We ran r²SCAN+rVV10 on hydroxylated monoclinic HfO2(-111), with 2.3 terminal OH and 2.3 bridging OH per nm², after adsorbing 1.5 HCl per nm² (1.31 nm² cell) and found that its mean Bader charge before the modification (surface Hf bonded to 1 Cl of the added atoms) is 2.72 e, its mean Bader charge after the modification (surface Hf bonded to 1 Cl of the added atoms) is 2.71 e, its mean length of the intact back bonds to O before the modification (surface Hf bonded to 1 Cl of the added atoms) is 2.144 Å and its mean length of the intact back bonds to O after the modification (surface Hf bonded to 1 Cl of the added atoms) is 2.149 Å.